Calculated properties

When BeCd2Te3 (space group P3m1) is calculated with PET-OMat-S (machine-learned potential), the lowest Γ-point phonon frequency excluding acoustic modes (imaginary reported as negative) is 27.78 cm⁻¹.

When InAuNiSn (space group P3m1) is calculated with PET-OMat-S (machine-learned potential), the lowest Γ-point phonon frequency excluding acoustic modes (imaginary reported as negative) is 91.49 cm⁻¹.